Na4Pt3TiO8 (No. 12), S_O, 4i, frac. coords. 0.18 0 0.75, growth conditions minimizing the defect's E_form by r2SCAN with HSE06 band edges => formation energy with Fermi level in mid gap 4.13 eV